Task: estimate the PBEsol+D3(BJ) result for Hg5ZnTe6 [I222, #23] (remark: doubtful: it includes the strain energy of another functional's geometry).
Answer: alloy formation enthalpy from the P6422 parent compounds ZnTe and HgTe 6.173 meV per atom

Task: estimate the PBEsol+D3(BJ) result for HgZn2Te3 [I2_12_12_1, #24] (remark: doubtful: it includes the strain energy of another functional's geometry).
Answer: alloy formation enthalpy from the P6422 parent compounds ZnTe and HgTe 10.47 meV per atom